We ran DFT-PBEsol on GeRu4Si3 (R3) and found that its mean atomic volume is 13 Å³ per atom.

We ran SevenNet-0 (machine-learned potential) on K3P (P6_3/mmc) and found that its ω_max(Γ) of the simulation cell is 144.4 cm-1.

When Ru incorporated on the Fe sublattice in CuFeI4 (C2) (1 out of 6) is calculated with DFT (r2SCAN), the unit-cell parameter a is 8.955 angstrom, the cell parameter along the b axis is 11.29 angstrom, the length of lattice vector c is 6.269 angstrom and the change in cell volume per atom is 0.072 %.

When Sr2Rh3PtGa4 (P-4m2) is calculated with r2SCAN+rVV10, the D(E) averaged from about 0.4 eV below to about 0.4 eV above EF is 0.378 states/eV per atom.

We ran DFT (r2SCAN) on Te incorporated on the P sublattice (site 1 of 2) in Al3As2P (Pm) (1 out of 8) (remark: doubtful: the k-mesh, or the interpolation on it, may be too coarse) and found that its energy of substitution is 1.5 eV.

When ScTeZr(101) surface (P4/nmm) (film thickness 10.9 Å) is calculated with vdW-DF, the work function is 2.4 eV.

When CaCu2Pd2Zn2 (Imm2) is calculated with SCAN, the D(E) averaged from about 0.4 eV below to about 0.4 eV above EF is 0.274 states/eV per atom.

We ran DFT-PBEsol on a (0001) film of Mn2Bi3 (about 9 Å thick, with Cr for the outermost Mn) and found that its D(E) averaged from about 0.2 eV below to about 0.2 eV above EF is 0.824 states/eV per atom, its spin polarization around the Fermi energy is 15.05 % and its highest spin moment of any atom is 3.904 μ_B.

When the (100) surface of YRhNiB2C (I-4m2) (3.6 Å film) is calculated with hybrid DFT (HSE06), the work function is 4.0 eV.

We ran hybrid DFT (HSE06) on AgAlCd2S4 (I-42m) and found that its effective mass of electrons is 0.21 m0.

When Fe incorporated on the Mo sublattice in CrMo2W (P4/mmm) (1 out of 16) is calculated with MACE-MPA-0 (machine-learned potential), the energy of substitution is 0.6 eV.

We ran OFR2 on Cr2Mo3N2Pd2W (Fmmm) (remark: doubtful: it includes the strain energy of another functional's geometry) and found that its Mo2CrPdN–W2CrPdN mixing energy (P4/mmm endmembers as reference) is -2.469 meV per atom.

When the (100) surface of Rb2CuCl2Br2 (Cmce) (8.1 Å film) is calculated with DFT-PBEsol, the surface energy σ is 0.1 J m-2.

We ran DFT (r2SCAN) on K4Sb2Zn(11-20) surface (R-3m) (film thickness 5.9 Å) and found that its conduction band minimum below the vacuum level is 1.3 eV.

When Cd2CsKSb2(11-20) surface (P-3m1) (film thickness 4.8 Å) is calculated with TASK, the computed band-gap energy is 1.9 eV.

We ran HSEsol on In2Sn5 (Immm) and found that its computed band-gap energy is 0.0 eV.